Calculated properties

r2SCAN predicts that YCuOSe (space group P4/nmm) has a ρ of 6.27 g/cm³, a decomposition energy ΔEd (compound minus competing phases) of 13 meV per atom and a cohesive energy of the solid of 5.53 eV per atom. r²SCAN+rVV10 predicts that Pt2Ga2Te5 (space group P63/mmc) has a ρ of 8.06 g/cm³, a decomposition energy ΔEd (compound minus competing phases) of 130 meV per atom, a cohesive energy of the solid of 3.75 eV per atom and an electronic DOS g(EF) of 0.41 per eV per atom. r2SCAN predicts that Ag2CrSi (space group P4/nmm) has a ρ of 8.33 g/cm³, a decomposition energy ΔEd (compound minus competing phases) of 66 meV per atom, a cohesive energy of the solid of 3.53 eV per atom and an electronic DOS g(EF) of 0.24 per eV per atom. r2SCAN predicts that Mn6RuSn (space group P4/m) has a ρ of 7.54 g/cm³, a cohesive energy of the solid of 3.69 eV per atom and an electronic DOS g(EF) of 0.701 per eV per atom. r²SCAN+rVV10 gives ZnGaSe2 (space group Pm) a ρ of 4.88 g/cm³, a decomposition energy ΔEd (compound minus competing phases) of 115 meV per atom and a cohesive energy of the solid of 3.17 eV per atom. r²SCAN+rVV10 predicts that CdGeN2 (space group I-42d) has a ρ of 6.84 g/cm³, a decomposition energy ΔEd (compound minus competing phases) of 8 meV per atom and a cohesive energy of the solid of 3.90 eV per atom. r²SCAN+rVV10 gives Al3O4 (space group C2/c) a ρ of 3.68 g/cm³, a decomposition energy ΔEd (compound minus competing phases) of 66 meV per atom, a cohesive energy of the solid of 6.38 eV per atom and an electronic DOS g(EF) of 0.03 per eV per atom. r²SCAN+rVV10 predicts that InSi2Sb (space group I4/mmm) has a ρ of 4.73 g/cm³, a decomposition energy ΔEd (compound minus competing phases) of 340 meV per atom, a cohesive energy of the solid of 3.53 eV per atom and an electronic DOS g(EF) of 0.31 per eV per atom.